DFT results

r²SCAN gives LaPd2Ge2 in I4/mmm an average Bader volume of La of 21.6 Å³, an average Bader volume of Pd of 19.5 Å³ and an average Bader volume of Ge of 18.4 Å³.

r²SCAN gives BaGd2PdO5 in P4/mbm an average Bader volume of Ba of 22.4 Å³, an average Bader volume of Gd of 13.8 Å³, an average Bader volume of Pd of 16.1 Å³ and an average Bader volume of O of 12.5 Å³.

r²SCAN gives SmCd2 in P6/mmm an average Bader volume of Sm of 21.6 Å³ and an average Bader volume of Cd of 26.8 Å³.

r²SCAN predicts that RbAsIF3 in P-1 has an average Bader volume of Rb of 28.5 Å³, an average Bader volume of As of 15.9 Å³, an average Bader volume of I of 53.3 Å³ and an average Bader volume of F of 16.1 Å³.

r²SCAN gives MgPa2O6 in Pnnm an average Bader volume of Mg of 4.7 Å³, an average Bader volume of Pa of 16.3 Å³ and an average Bader volume of O of 16.2 Å³.

r²SCAN gives Y3RuGa in Fmmm an average Bader volume of Y of 18.2 Å³, an average Bader volume of Ru of 31.8 Å³ and an average Bader volume of Ga of 32.7 Å³.

r²SCAN predicts that Ca2ZrIr4Ga3 in P-4m2 has an average Bader volume of Ca of 13.5 Å³, an average Bader volume of Zr of 14.4 Å³, an average Bader volume of Ir of 26.1 Å³ and an average Bader volume of Ga of 14.8 Å³.

r2SCAN+rVV10 gives La4RhPSe2 in P2/m an average Bader volume of La of 22.8 Å³, an average Bader volume of Rh of 31.9 Å³, an average Bader volume of P of 31.7 Å³ and an average Bader volume of Se of 33.7 Å³.

r²SCAN gives Au2Ga13 in P-1 an average Bader volume of Au of 23.0 Å³ and an average Bader volume of Ga of 17.7 Å³.

r²SCAN gives SrCaRh in Pmma an average Bader volume of Sr of 22.2 Å³, an average Bader volume of Ca of 21.0 Å³ and an average Bader volume of Rh of 42.5 Å³.

r2SCAN+U predicts that Ag2NiMnO4 in P2/m has an average Bader volume of Ag of 17.6 Å³, an average Bader volume of Ni of 8.6 Å³, an average Bader volume of Mn of 6.8 Å³ and an average Bader volume of O of 10.9 Å³.

r²SCAN predicts that BiGaSbO6 in P-31c has an average Bader volume of Bi of 15.7 Å³, an average Bader volume of Ga of 6.9 Å³, an average Bader volume of Sb of 8.9 Å³ and an average Bader volume of O of 13.2 Å³.

r²SCAN predicts that AgBiZnO4 in Imma has an average Bader volume of Ag of 20.0 Å³, an average Bader volume of Bi of 13.6 Å³, an average Bader volume of Zn of 9.5 Å³ and an average Bader volume of O of 13.3 Å³.

r²SCAN predicts that TlBi3O4I2 in Amm2 has an average Bader volume of Tl of 27.7 Å³, an average Bader volume of Bi of 21.5 Å³, an average Bader volume of O of 14.1 Å³ and an average Bader volume of I of 42.5 Å³.

r²SCAN predicts that IrIn4S in Imma has an average Bader volume of Ir of 26.8 Å³, an average Bader volume of In of 21.8 Å³ and an average Bader volume of S of 24.8 Å³.

r2SCAN+rVV10 gives Fr2CdS2 in Ibam an average Bader volume of Fr of 43.6 Å³, an average Bader volume of Cd of 18.6 Å³ and an average Bader volume of S of 36.1 Å³.